{"formula": "Ni₂P₂S₃Se₃", "sg": "R3, No. 146", "xc": "DFT-LDA", "net magnetization [Bohr magnetons per atom]": 0.00}